DFT results

compound & space group & system & functional & remark & result \\
\hline
hexagonal Lu$_{2}$In & #194 & - & PBEsol+SOC & - & density of states within about 0.2 eV of the Fermi energy 1.150 states/eV per atom \\
monoclinic Ge$_{4}$S$_{7}$O & #8 & - & rVV10 & - & cell volume per atom 20 A^3/atom \\
In2Sb2S3Se3 & R3m & on the lattice of Bi2Sb2S3Se3 & r2SCAN+D3(BJ) & without LO-TO splitting & top zone-centre optical mode 261 cm⁻¹ \\
tetragonal Cs$_{2}$CaH$_{4}$ & #139 & - & OFR2 & - & calculated minimum direct band gap 3.180 eV \\
stannite Cu$_{2}$CdSiTe$_{4}$ & #121 & +1.5% isotropic strain within the (001) plane & evGW@r2SCAN & - & calculated energy band gap 1.0 eV \\
rhombohedral VGaF$_{6}$ & #148 & +1.5% isotropic strain within the (0001) plane & HSE12s & - & lowest ω$_{opt}$(Γ) (< 0 if imaginary) 77.41 cm⁻¹ \\
tetragonal TiZn$_{2}$Si & #123 & (001) plane strained biaxially by +2%, remaining dimensions unchanged & r2SCAN & - & density of states within about 0.2 eV of the Fermi energy 0.286 states/eV per atom; average v$_{F}$ 6.508 10⁵ m/s; energy relative to the unstrained structure 10.79 meV per atom; average in-plane stress (tensile positive) 5.821 GPa \\
W2Mo2Ir3Pt & Cmm2 & - & LDA & - & density of states within about 0.2 eV of the Fermi energy 0.527 states/eV per atom \\
trigonal Hf$_{2}$SnSSe$_{5}$ & #156 & - & HSE06+D3(BJ) & - & compression modulus 42 GPa \\
rhombohedral Sc$_{3}$C$_{2}$ & #166 & same cell size and shape as Sc$_{3}$N$_{2}$ & HISS & without LO-TO splitting & top zone-centre optical mode 727 cm⁻¹ \\
hexagonal V$_{3}$N & #182 & - & r2SCAN+rVV10 & - & density of states within about 0.2 eV of the Fermi energy 1.104 states/eV per atom \\
cubic NiGe & #198 & - & vdW-DF-cx & - & calculated energy band gap 0.0 eV \\
monoclinic Ba$_{3}$La$_{3}$AlGa$_{2}$Si$_{3}$ & #5 & same cell size and shape as Ca$_{3}$La$_{3}$AlGa$_{2}$Si$_{3}$ & PET-OMat-S (machine-learned potential) & without LO-TO splitting & top zone-centre optical mode 362 cm⁻¹ \\
tetragonal PbSi$_{6}$C$_{7}$ & #119 & - & PET-OMAD-S (machine-learned potential) & - & lowest ω$_{opt}$(Γ) (< 0 if imaginary) 92.07 cm⁻¹; mean phonon thermal conductivity κ$_{ph}$ at a temperature of 300 K 131.1 W/m-K; phonon thermal conductivity perpendicular to the c-axis at 300 K 181.2 W/m-K; isotopically pure lattice thermal conductivity κ$_{pure}$ at 300 K, averaged over x, y and z 144.2 W/m-K \\
OsSi4As4 & P1 & - & PBEsol & - & transverse wave speed c$_{T}$ in a polycrystalline solid 3.559 km s⁻¹; Debye temperature Θ$_{D}$ from the average sound velocity 442.5 K \\
monoclinic CaV$_{2}$O$_{6}$ & #12 & under uniaxial strain of +1% in the [001] direction, other dimensions fixed & vdW-DF2 & - & calculated minimum direct band gap 2.558 eV \\
hexagonal YAl$_{2}$ & #191 & - & HSE06 & - & density of states within about 0.2 eV of the Fermi energy 0.327 states/eV per atom; average v$_{F}$ 7.018 10⁵ m/s \\
trigonal ScCu$_{2}$GaO$_{4}$ & #164 & +1.5% isotropic strain within the (0001) plane & PET-OMat-S (machine-learned potential) & - & mean phonon thermal conductivity κ$_{ph}$ at a temperature of 300 K 10.20 W/m-K; phonon thermal conductivity perpendicular to the c-axis at 300 K 8.067 W/m-K; phonon thermal conductivity along the c-axis at 300 K 14.46 W/m-K; isotopically pure lattice thermal conductivity κ$_{pure}$ at 300 K, averaged over x, y and z 10.36 W/m-K \\
rhombohedral MgHgSeTe & #160 & - & PBEsol & doubtful: the gap is so narrow that the bands may be inverted & conduction-band effective mass 0.04 m0 \\
trigonal Ge$_{5}$Si$_{7}$ & #156 & - & HSE06 & - & calculated energy band gap 1.0 eV \\
monoclinic GaAl$_{2}$N$_{2}$P & #8 & +2.4% isotropic strain within the (100) plane & MS0 & - & cell volume per atom 14 A^3/atom \\
Sb2SnSe5 & P1 & -0.8% biaxial strain in the (001) plane & HISS & - & calculated energy band gap 2.4 eV \\
Ta2NbWRu2 & Cmmm, No. 65 & -3% uniaxial strain along [001] & r2SCAN & - & density of states within about 0.2 eV of the Fermi energy 0.622 states/eV per atom; energy relative to the unstrained structure 13.09 meV per atom; uniaxial normal stress (compression negative) -9.091 GPa \\
rhombohedral InGa$_{4}$P$_{2}$Bi$_{3}$ & #160 & - & PET-MAD-S 1.6 (machine-learned potential) & without LO-TO splitting & top zone-centre optical mode 339 cm⁻¹ \\